Simulation summary

the reaction Ru(tmm)(CO)3* → Ru(CO)3* + tmm* on Ru(0001) precovered with 5.0 O per nm², 1.59 nm² cell, tmm: trimethylenemethane
functional: harmonic transition-state theory on r2SCAN+rVV10//rev-vdW-DF2
remark: the same calculation in rev-vdW-DF2 missed its lab check on clean surfaces' barriers; DFT didn't follow the whole path; may be too fast, as any rise to the separated fragments isn't counted
log10 of the forward rate constant in s⁻¹ (200 °C): 6.9
log10 of the forward rate constant in s⁻¹ (300 °C): 7.9
log10 of the forward rate constant in s⁻¹ (400 °C): 8.6
log10 of the reaction probability per collision from the gas (300 °C, if the layer doesn't block it): 0.0

Sr-doped monoclinic ZrO2 (P21/c) with Sr on 3.12% of cation sites and charge-compensating vacancies on 1.56% of O sites, epitaxially strained to the (001) plane of the polar phase at -1% biaxial strain, in its own lowest-energy orientation, single Zr31SrO63 SQS
functional: PBEsol
remark: not checked against measurements
shortest edge of the pseudocubic cell: 5.005 Å
middle edge of the pseudocubic cell: 5.214 Å
longest edge of the pseudocubic cell: 5.339 Å

layered hexagonal phase of AlN with a boron cation fraction of 4.17%, constrained to stay flat, lattice-matched in plane to wurtzite (0001), biaxially strained by +2%, one SQS supercell (Al46B2N48)
functional: r2SCAN+rVV10
effective coordination number of Al: 3.9
mean bond length of Al: 1.867 Å
effective coordination number of B: 3.0
mean bond length of B: 1.530 Å
effective coordination number of N: 3.6
mean bond length of N: 1.831 Å

AlClI(a) → AlCl(a) + I(a) on CoAl(110)-Al/Co
functional: harmonic transition-state theory on rev-vdW-DF2
remark: this method missed its lab check on barriers; a bond is so stretched that an adsorbate may be little more than its pieces
log10 of the forward rate constant in s⁻¹ (200 °C): 10.7
log10 of the forward rate constant in s⁻¹ (300 °C): 11.0
log10 of the forward rate constant in s⁻¹ (400 °C): 11.3

MnP-type nickel monosilicide, Nb on the Ni site
functional: RPBE
remark: not checked against measurements
lowest principal value of the elastic dipole (positive if it expands the crystal): 9.0 eV
middle principal value of the elastic dipole (positive if it expands the crystal): 10.5 eV
highest principal value of the elastic dipole (positive if it expands the crystal): 14.4 eV

gaseous C2H3, name: vinyl radical
functional: r2SCAN-D4//ωB97X-D3(BJ)
remark: not checked against measurements
vertical ionization energy: 9.72 eV
vertical electron affinity: -0.05 eV
anion vertical detachment energy: 0.96 eV

gas-phase reaction Ge(OtBu)4 + H2O → Ge(OH)(OtBu)3 + tBuOH
functional: ωB97M(2)//PBE0-D3(BJ)
remark: not checked against measurements
reaction enthalpy at 298 K: 9.3 kJ/mol

Ta_6 cluster supported on a WS2 monolayer, most stable structure located, not reacted with the substrate
functional: PBEsol
remark: the same calculation in r2SCAN+rVV10 missed its lab check; rests on an intact structure that is metastable against reacting with the surface
binding energy per atom against isolated adatoms (positive if bound): 3.55 eV
energy to detach one atom as an isolated adatom: 5.00 eV
energy per atom relative to the bulk metal: 2.60 eV
binding energy per atom against free atoms (positive if bound): 6.34 eV
energy to split into adsorbed clusters of 3 and 3 atoms: 5.29 eV

LaCoAl4 in Pmma, r2SCAN structure, axes b < c < a
functional: PBEsol
ballistic conductance per area (across the (111) plane): 0.127 ×10¹⁵ S/m²

the gas-phase dissociative ionization e⁻ + GaMeF2 → GaMeF + F⁺ + 2 e⁻
functional: r2SCAN-D4//ωB97X-D3(BJ)
remark: not checked against measurements
thermochemical threshold energy at 0 K: 22.93 eV

interstitial O at the Σ5 (310)[001] symmetric tilt grain boundary in CsCl-type RuAl, one solute atom per 0.84 nm²
functional: RPBE
remark: not checked against measurements
Rice-Wang change in the work of separation per solute atom (negative if embrittling) (solute at its most stable site on either fracture surface): -1.04 eV

bare molybdenum(110), 3-hexyne adsorbed, 1.12 nm² of surface per supercell
functional: transition-state theory on rev-vdW-DF2//r2SCAN+rVV10
remark: this method missed its lab check on desorption
Arrhenius activation energy of molecular desorption (250 °C): 4.13 eV
log10 of the rate constant of molecular desorption in s⁻¹ (150 °C): -30.3
log10 of the rate constant of molecular desorption in s⁻¹ (250 °C): -20.9
log10 of the rate constant of molecular desorption in s⁻¹ (350 °C): -14.5
log10 of the rate constant of molecular desorption in s⁻¹ (450 °C): -10.0

single Ti atom on freestanding pristine monolayer 1H-MoTe2
functional: r2SCAN+rVV10
remark: this method missed its lab check
binding energy (at its deepest site, against the free atom, positive if bound): 4.39 eV
energy relative to the free atom (at the transition state for passing through): -1.06 eV
energy relative to bulk Ti (at its deepest site): 0.49 eV
energy relative to bulk Ti (at the transition state for passing through): 3.81 eV

TiO2 in the anatase structure with 1 Ti vacancy accompanying 4 Ti-site Ta per 12 formula units, most stable of the configurations tested, unstressed, P1 space group
functional: r2SCAN+rVV10
remark: not checked against measurements
effective coordination number of Ta: 5.6
largest displacement of Ta from its ideal site: 0.21 Å
largest displacement of O from its ideal site: 0.33 Å

hexagonal gallium(III) nitride, As on the Ga site, charge state 0, defect concentration 1×10²⁰ cm⁻³, T = 300 K, within the RTA
functional: HSE06 (partly with r2SCAN force constants) + T-matrix and Boltzmann transport
remark: the same calculation in r2SCAN missed its lab check
phonon frequency (below which 50% of the heat is carried): 2.0 THz
phonon mean free path (below which 50% of the heat is carried): 900 nm

amorphous In-Ga-Sn oxide (In:Ga:Sn = 4:1:1)
functional: r2SCAN
remark: a learned potential made the glass; not checked against measurements
share of Sn atoms with coordination number 5: 12 %
share of Sn atoms with coordination number 6: 85 %
share of Sn atoms with coordination number 7: 3 %